t-hafnia, Eu incorporated on the Hf sublattice (EuHf) / r2SCAN with HSE06 band edges (remark: further charges may be stable) / (−/2−) charge transition level above the VBM 4.15 eV / (−/2−) charge transition level below the CBM 2.22 eV / (2−/3−) charge transition level above the VBM 5.76 eV / (2−/3−) charge transition level below the CBM 0.61 eV
Na3SbO3 (No. 217), Na vacancy (VNa) / HSE06 (remark: further charges may be stable) / (0/−) charge transition level above the VBM 0.73 eV / (0/−) charge transition level below the CBM 3.35 eV
zinc telluride, Cl–Cl defect pair (ClTe–ClTe) / r2SCAN (remark: the host may rearrange around Cl_Te–Cl_Te(0)) / (2+/0) charge transition level above the VBM 0.93 eV
GaMg2AgTe4 (No. 121), F incorporated on the Te sublattice (FTe) / HSE06 (remark: further charges may be stable) / (+/−) charge transition level above the VBM 1.30 eV / (+/−) charge transition level below the CBM 0.88 eV
zircon-type ZrSiO4, F incorporated on the O sublattice (FO) / r2SCAN with HSE06 band edges / (+/0) charge transition level above the VBM 5.27 eV / (+/0) charge transition level below the CBM 1.17 eV
zirconium dioxide (No. 29), Si incorporated on the Zr sublattice (SiZr) / DD-RSH-CAM (remark: further charges may be stable) / (4+/2+) charge transition level above the VBM 1.57 eV / (4+/2+) charge transition level below the CBM 4.87 eV / (2+/0) charge transition level above the VBM 1.90 eV / (2+/0) charge transition level below the CBM 4.55 eV / (0/−) charge transition level above the VBM 5.44 eV / (0/−) charge transition level below the CBM 1.01 eV
ordered CdTe0.25Se0.5S0.25 (No. 121), In incorporated on the Cd sublattice (InCd) / r2SCAN+rVV10 with HSE06 band edges / (+/0) charge transition level above the VBM 1.54 eV / (+/0) charge transition level below the CBM 0.02 eV
α-lanthanum sesquisulfide, La vacancy (VLa), site 4c at 0.14 0.25 0.2 / r2SCAN+rVV10 with HSE06 band edges (remark: further charges may be stable) / (3+/+) charge transition level above the VBM 0.43 eV / (3+/+) charge transition level below the CBM 1.30 eV / (+/−) charge transition level above the VBM 0.76 eV / (+/−) charge transition level below the CBM 0.97 eV / (−/3−) charge transition level above the VBM 0.84 eV / (−/3−) charge transition level below the CBM 0.89 eV
LaY3O6 (C2), interstitial La / r2SCAN with HSE06 band edges / (0/−) charge transition level above the VBM 4.87 eV / (0/−) charge transition level below the CBM 0.33 eV / (−/2−) charge transition level above the VBM 4.91 eV / (−/2−) charge transition level below the CBM 0.28 eV
B-Ta2O5 (C2/c), interstitial Au / HSE06 / (4+/3+) charge transition level above the VBM 1.06 eV / (4+/3+) charge transition level below the CBM 3.64 eV / (3+/+) charge transition level above the VBM 1.74 eV / (3+/+) charge transition level below the CBM 2.96 eV
InGa7N8 (Cm), Ga vacancy, site 2a at 0.09 0 0.67 / r2SCAN with HSE06 band edges (remark: further charges may be stable) / (3+/+) charge transition level above the VBM 0.72 eV / (3+/+) charge transition level below the CBM 1.97 eV / (+/−) charge transition level above the VBM 1.06 eV / (+/−) charge transition level below the CBM 1.64 eV / (2−/3−) charge transition level above the VBM 2.16 eV / (2−/3−) charge transition level below the CBM 0.54 eV
sodium thioarsenite (No. 198), Ge incorporated on the As sublattice (GeAs) / r2SCAN with HSE06 band edges / (+/0) charge transition level above the VBM 1.07 eV / (+/0) charge transition level below the CBM 2.36 eV / (0/−) charge transition level above the VBM 1.58 eV / (0/−) charge transition level below the CBM 1.85 eV
V2O5 (Pnma), Mo on V's site, site 4c at 0.37 0.25 0.02 / r2SCAN+rVV10 with HSE06 band edges / (+/0) charge transition level above the VBM 2.65 eV / (+/0) charge transition level below the CBM 0.91 eV
M-type lutetium tantalate, Cl incorporated on the O sublattice (ClO), site 8f at 0.16 0.29 0.66 / HSE06 (remark: further charges may be stable) / (+/−) charge transition level above the VBM 4.48 eV / (+/−) charge transition level below the CBM 1.24 eV
alpha-magnesium sulphate, C incorporated on the O sublattice (CO), site 8f at 0 0.25 0.06 / HSE06 / (−/2−) charge transition level above the VBM 5.28 eV / (−/2−) charge transition level below the CBM 2.50 eV
zinc rhodium oxide (No. 227), antisite Rh on the Zn sublattice (RhZn) / HSE06 / (0/−) charge transition level above the VBM 2.64 eV / (0/−) charge transition level below the CBM 0.26 eV